Simulation summary

Ca2PtRuO6 in No. 12 by r²SCAN → atomic volume 11.6 A^3/atom
Zr3Co2Ga4 in No. 12 by r²SCAN → E_form -0.54 eV/atom
NbNiSi2 in No. 129 by r²SCAN → electric field gradient (EFG) V_zz at niobium nuclei -3.47 ×10²¹ V/m², Nb-site field-gradient asymmetry parameter 0.00, magnitude of the Nb quadrupole coupling constant 26.9 MHz, position of the highest-frequency peak in the niobium NQR spectrum 4.48 MHz, electric field gradient (EFG) V_zz at nickel nuclei 1.82 ×10²¹ V/m², Ni-site field-gradient asymmetry parameter 0.00
BaSrGa4 in No. 191 by r²SCAN → reflectivity (450 nm) 41 %, reflectivity (550 nm) 24 %, reflectivity (633 nm) 51 %, reflectivity (650 nm) 51 %
Sr3In2GeSi in No. 44 by r²SCAN → minimum In–Si interatomic distance 2.66 angstrom, minimum In–Ge interatomic distance 2.70 angstrom, minimum Sr–Ge interatomic distance 3.30 angstrom, minimum Sr–Si interatomic distance 3.34 angstrom, minimum Sr–In interatomic distance 3.37 angstrom
Er2Pd2Pb in No. 127 by r²SCAN → color coordinate L* 77, color coordinate a* 1, b* coordinate in CIELAB colour space -1, C*_ab 1
Na2NbO2(AsO4) in No. 15 by r2SCAN shifted to the HSE06 gap → refractive index along the b axis at 589 nm 1.79, n_a(589 nm) 1.83, index of refraction at 589 nm for light polarized perpendicular to the ab-plane 1.88
Mg2RhGa3 in C2/c by r²SCAN → interband part of Im ε(ω) at a photon energy of 0.5 eV 53, interband part of Im ε(ω) at a photon energy of 0.75 eV 31, interband part of Im ε(ω) at a photon energy of 1 eV 28, interband part of Im ε(ω) at a photon energy of 1.25 eV 34, interband part of Im ε(ω) at a photon energy of 1.5 eV 32, interband part of Im ε(ω) at a photon energy of 2 eV 29
CaRh2GaSi in No. 129 by r²SCAN → E_form -0.93 eV/atom
ZrTiZn6 in P-6m2 by r²SCAN → unscreened Drude plasma energy 3.87 eV, lowest bare plasma energy over all polarisations 3.62 eV, lowest plasmon frequency 14.74 eV, −Re(ε)/Im(ε) at a wavelength of 633 nm 0.03, solar absorptance at zero transmittance 44 %, T_vis of a 10 nm film 27 %
Cu2NiO4 in No. 15 by r2SCAN+U → largest sphere-integrated spin magnetic moment 1.68 Bohr magnetons
Ag4ZnAl2 in No. 166 by r²SCAN → E_form 0.02 eV/atom
LiMg2Ga in No. 225 by r²SCAN → N(E_F) 0.22 per eV per atom
Sc4PdAg2Al in No. 166 by r²SCAN → N(E_F) 0.73 per eV per atom
TlGaUBr6 in No. 163 by HSE06 → computed VBM–CBM gap 2.20 eV
YVFe11 in No. 44 by r²SCAN → N(E_F) 0.43 per eV per atom
Pb5Bi2Se8 in No. 164 by r2SCAN+rVV10 → per-atom electron population of the occupied Pb(6s) states 1.9, VBM-referenced center of mass of the occupied Pb 6s partial DOS -7.49 eV, per-atom electron population of the occupied Pb(6p) states 1.6, per-atom electron population of the occupied Bi(6s) states 2.0, VBM-referenced center of mass of the occupied Bi 6s partial DOS -10.63 eV, per-atom electron population of the occupied Bi(6p) states 2.3
Sr2ScO3F in No. 129 by r²SCAN → E_form -3.56 eV/atom
Sr4Ni3C5 in C2/m by r²SCAN → shear modulus G 29.5 GPa, tensile modulus 78.1 GPa, ν 0.32, mass density 4.59 g/cm^3, modulus of hydrostatic compression 73.5 GPa, universal elastic anisotropy (A_U) 2.5
KPbP in No. 186 by r2SCAN+rVV10 → minimum Pb–P interatomic distance 2.73 angstrom, minimum K–P interatomic distance 3.16 angstrom
Ag3SBr in No. 63 by r2SCAN shifted to the HSE06 gap → refractive index extrapolated to infinite wavelength 2.47, optical permittivity ε_opt 6.12, index of refraction n for 589 nm light 2.62, zero-frequency electronic birefringence Δn(0) 0.067, optical birefringence at 589 nm 0.059, optical absorption edge at 1 μm⁻¹ (direct transitions only) 1.53 eV
Gd5Ru2O12 in No. 12 by r²SCAN → net magnetization 0.00 μB per atom
Nb6VAu in No. 65 by r²SCAN (remark: metallic, and in good metals electrons carry most of the heat) → Pugh's ductility index (B/G) 3.68, longitudinal acoustic velocity 4.99 km/s, v_t 2.23 km/s, average elastic wave velocity v_m 2.51 km/s, Debye temperature T_D 289 K, minimum phonon thermal conductivity 0.79 W/m-K
(P3N5H5Cl4)(P2O2NCl4) in P-1 by r2SCAN+rVV10 → effective mass of electrons at an angle of 7° to [110] 2.4 m_0, effective mass of electrons at an angle of 10° to [1−10] 11 m_0
LaBiSe3 in No. 11 by r2SCAN+rVV10 → atomic volume 29.2 A^3/atom
SnAs4Se7 in No. 164 by r2SCAN+rVV10 → per-atom electron population of the occupied Sn(5s) states 1.8, VBM-referenced center of mass of the occupied Sn 5s partial DOS -5.85 eV, per-atom electron population of the occupied Sn(5p) states 1.8, per-atom electron population of the occupied As(4s) states 1.9, VBM-referenced center of mass of the occupied As 4s partial DOS -10.54 eV, per-atom electron population of the occupied As(4p) states 2.7
TiRhGa in P63/mmc by r²SCAN → real part of the dielectric function at 633 nm -3.3, imaginary part of the dielectric function at 633 nm 22
MgTi5S10 in P-1 by r²SCAN → Ti 3d projected DOS at the Fermi level (states/eV per Ti atom) 1.19, S 3p projected DOS at the Fermi level (states/eV per S atom) 0.11
FrAgF6 in No. 166 by HSE06 → computed E_g (direct) 3.69 eV, bandgap calculated with spin–orbit coupling (SOC) 2.91 eV, computed direct band gap with SOC 2.98 eV
Sr3In2Sn in No. 65 by r²SCAN → spectral width of the hyperbolic regime 0.00 eV, mean imaginary part of the interband dielectric function from 800 to 2500 nm 40
tapiolite FeTa2O6 by r2SCAN+U → shear modulus G 88.2 GPa, tensile modulus 231 GPa, ν 0.31, mass density 8.15 g/cm^3, modulus of hydrostatic compression 205 GPa, universal elastic anisotropy (A_U) 1.1; vs lab value: density 7.9 g/cm³ (tapiolite)
CeZrN2Te in No. 11 by r²SCAN → mean Bader charge on cerium atoms 1.99 e, mean Bader charge on zirconium atoms 2.26 e, mean Bader charge on nitrogen atoms -1.57 e, mean Bader charge on tellurium atoms -1.12 e